First-principles data

GGA-PBEsol run on H/Si(001)-(2×1) (fully covered apart from the reacting sites), band of the antisymmetric deformation of SiH3 bonded to Ge (2 modes per cell) at the reacting site after the step SiH3CH3(g) → SiH3* + CH3* (at neighbouring atoms of two dimers in one row (bare Ge and bare Ge)), 2.4 nm² per periodic cell (remark: the product may have lower forms) finished: harmonic wavenumber (intensity-weighted mean) = 890 cm-1
ωB97X-D3(BJ) run on gaseous N2H⁻, singlet, in loosely held pieces, anion of: diazenyl radical finished: harmonic wavenumber (mode 1 of 3 in ascending order) = 92 cm-1, harmonic wavenumber (mode 2 of 3 in ascending order) = 96 cm-1, harmonic wavenumber (mode 3 of 3 in ascending order) = 2496 cm-1
GGA-PBEsol run on hydroxylated α-cristobalite SiO2(101) (single silanols, 4.9 OH/nm²), band of the symmetric C-H stretch of CH2 bonded to two C (one mode per cell) at the reacting site after the step O-H* + Ru(EtCp)(dmpd) → O-Ru(EtCp)* + Hdmpd (dmpd = 2,4-dimethylpentadienyl), 1.6 nm² per periodic cell (remark: such values missed their lab check in r2SCAN+rVV10; the product may have lower forms) finished: harmonic wavenumber = 2919 cm-1
rev-vdW-DF2 run on β-Si3N4(0001) with no adsorbed species, band of the C-H stretch of CH3 bonded to N (the 2nd highest in wavenumber of 3 such; one mode per cell) at the reacting site after the step Hf(NEtMe)4 → Hf(NEtMe)3* + NEtMe*, 1.5 nm² per periodic cell (remark: such values missed their lab check in r2SCAN+rVV10; the product may have lower forms) finished: harmonic wavenumber = 2872 cm-1
GGA-PBEsol run on NH2/OH/NH-terminated amorphous Si2N2O (1.7, 3.4 and 3.4 groups/nm², respectively), band of the O-H stretch of hydrogen-bonded OH bonded to Si (the higher in wavenumber of 2 such; one mode per cell), 1.2 nm² per periodic cell (remark: such values missed their lab check in r2SCAN+rVV10; one small patch, and a learned potential made the glass) finished: harmonic wavenumber = 3432 cm-1
PBEsol at r2SCAN's lattice run on monoclinic HfO2 (P21/c), Si on Hf's site next to interstitial N, charge +3, C1 symmetry, local vibrational mode: the highest of 4 (remark: its lab check passed, but had no case like this) finished: harmonic wavenumber = 1104 cm-1
HSE06 at r2SCAN's lattice run on zircon (ZrSiO4), complex of a fluorine dopant on an oxygen site and a hydrogen interstitial, charge -1, C1 symmetry, local vibrational mode: the highest of 4, mainly a stretch of Si-H finished: harmonic wavenumber = 2313 cm-1
GGA-PBEsol run on Ge(100)-(2×1) with coadsorbed OH and H (one pair per dimer, all OH along one edge of the dimer row), band of the Mo-O stretch of O bonded to Ge and Mo (mixed with the Ge-O stretch of O bonded to Ge and Mo; one mode per cell) at the reacting site after the step O-H* + MoO2Cl2 → O-MoO2Cl* + HCl, 1.3 nm² per periodic cell (remark: the product may have lower forms) finished: harmonic wavenumber = 750 cm-1
PBEsol at r2SCAN's lattice run on zinc-blende Si0.5Ge0.5, complex of a silicon monovacancy and a hydrogen interstitial, an ordered alloy, charge +1, C3v symmetry, local vibrational mode: the highest of 2, mainly a stretch of Ge-H (remark: the cell may be too small) finished: harmonic wavenumber (64-site cell, one k-point) = 1899 cm-1
HSE06 at r2SCAN's lattice run on 4H-silicon carbide (P6_3mc, no. 186), complex of a hydrogen interstitial and a nitrogen interstitial, 4H polytype, charge +1, Cs symmetry, local vibrational mode: the 2nd highest of 5, a bend or wag of H across its bond to C finished: harmonic wavenumber = 1527 cm-1
ωB97X-D3(BJ) run on gaseous WOI2⁺, doublet, cation of: diiodooxotungsten finished: harmonic wavenumber (mode 1 of 6 in ascending order) = 43 cm-1, harmonic wavenumber (mode 2 of 6 in ascending order) = 96 cm-1, harmonic wavenumber (mode 3 of 6 in ascending order) = 207 cm-1, harmonic wavenumber (mode 4 of 6 in ascending order) = 242 cm-1, harmonic wavenumber (mode 5 of 6 in ascending order) = 317 cm-1, harmonic wavenumber (mode 6 of 6 in ascending order) = 1125 cm-1
ωB97X-D3(BJ) run on gaseous Sc(OH)⁻, doublet, anion of: hydroxoscandium finished: harmonic wavenumber (mode 2 of 4 in ascending order) = 51 cm-1, harmonic wavenumber (mode 3 of 4 in ascending order) = 600 cm-1, harmonic wavenumber (mode 4 of 4 in ascending order) = 4022 cm-1
ωB97X-D3(BJ) run on gaseous RuH(CO), name: carbonylhydridoruthenium finished: harmonic wavenumber (mode 1 of 6 in ascending order) = 368 cm-1, harmonic wavenumber (mode 2 of 6 in ascending order) = 418 cm-1, harmonic wavenumber (mode 3 of 6 in ascending order) = 569 cm-1, harmonic wavenumber (mode 4 of 6 in ascending order) = 807 cm-1, harmonic wavenumber (mode 5 of 6 in ascending order) = 2062 cm-1, harmonic wavenumber (mode 6 of 6 in ascending order) = 2145 cm-1
rev-vdW-DF2 run on hydroxylated α-Al2O3(0001) with a bridging OH density of 15.3 nm⁻², band of the Mo-O stretch of O bonded to Al and Mo (one mode per cell) at the reacting site before the step O-MoF5* + H2O → O-MoF4(OH)* + HF (earlier: MoF6 binds at O-H and loses F as HF), 1.4 nm² per periodic cell (remark: such values missed their lab check in r2SCAN+rVV10) finished: harmonic wavenumber = 831 cm-1
ωB97X-D3(BJ) run on gaseous Sn(SH), name: (sulfanyl)tin finished: harmonic wavenumber (mode 1 of 3 in ascending order) = 364 cm-1, harmonic wavenumber (mode 2 of 3 in ascending order) = 613 cm-1, harmonic wavenumber (mode 3 of 3 in ascending order) = 2737 cm-1
r²SCAN run on wurtzite gallium(III) nitride (P6_3mc, no. 186), complex of a magnesium dopant on a gallium site and a scandium dopant on a gallium site, charge -1, Cs symmetry, local vibrational mode: the 2nd highest of 3, in a phonon gap (remark: its lab check passed, but had no case like this) finished: harmonic wavenumber = 373 cm-1, harmonic wavenumber (²⁶Mg in place of ²⁴Mg at the defect's Mg) = 368 cm-1
PBEsol at r2SCAN's lattice run on monoclinic zirconium dioxide, hydrogen interstitial, charge +1, C1 symmetry, local vibrational mode: the 2nd highest of 2, a bend or wag of H across its bond to O finished: harmonic wavenumber = 901 cm-1
r²SCAN run on wurtzite aluminum nitride (P6_3mc, no. 186), complex of a hydrogen interstitial and a nitrogen interstitial, charge 0, C1 symmetry, local vibrational mode: the 4th highest of 4, a bend or wag of H across its bond to N finished: harmonic wavenumber = 975 cm-1, harmonic wavenumber (¹⁵N in place of ¹⁴N at the defect's N) = 975 cm-1
PBEsol at r2SCAN's lattice run on ordered Hf0.5Zr0.5O2 (Pc, no. 7), oxygen interstitial, polar orthorhombic phase, Hf and Zr in alternate (001) planes, charge 0, at a 3-fold site of O, C1 symmetry, local vibrational mode: the only one, mainly a stretch of O-O (remark: its lab check passed, but had no case like this; the structure may be metastable in r2SCAN) finished: harmonic wavenumber = 920 cm-1
ωB97X-D3(BJ) run on gaseous SiBr2⁺, doublet, cation of: dibromosilylene finished: harmonic wavenumber (mode 1 of 3 in ascending order) = 124 cm-1, harmonic wavenumber (mode 2 of 3 in ascending order) = 416 cm-1, harmonic wavenumber (mode 3 of 3 in ascending order) = 590 cm-1
ωB97X-D3(BJ) run on gaseous AlHBr2, name: dibromohydridoaluminium finished: harmonic wavenumber (mode 1 of 6 in ascending order) = 108 cm-1, harmonic wavenumber (mode 2 of 6 in ascending order) = 377 cm-1, harmonic wavenumber (mode 3 of 6 in ascending order) = 446 cm-1, harmonic wavenumber (mode 4 of 6 in ascending order) = 494 cm-1, harmonic wavenumber (mode 5 of 6 in ascending order) = 649 cm-1, harmonic wavenumber (mode 6 of 6 in ascending order) = 2032 cm-1
RPBE at r2SCAN's lattice run on wurtzite zinc(II) oxide (P6_3mc, no. 186), nitrogen interstitial, charge +1, Cs symmetry, local vibrational mode: the highest of 2, mainly a stretch of O-N (remark: its lab check passed, but had no case like this) finished: harmonic wavenumber = 1381 cm-1
RPBE at r2SCAN's lattice run on IGZO (InGaZnO4) (P2/m, no. 10), complex of a zinc monovacancy and a hydrogen interstitial, Ga and Zn ordered in rows, charge -1, Cs symmetry, local vibrational mode: the highest of 3, mainly a stretch of O-H finished: harmonic wavenumber = 3438 cm-1
rev-vdW-DF2 run on bare Cu(111), band of the C-C stretch of CH bonded to two C (mixed with the bend of CH bonded to two C; the highest in wavenumber of 3 such; 2 modes per cell) at the reacting site after the step aniline → NHPh* + H* (aniline dissociates at a bond to H), 0.9 nm² cell (remark: such values missed their lab check in r2SCAN+rVV10; the product may have lower forms) finished: harmonic wavenumber (intensity-weighted mean) = 1563 cm-1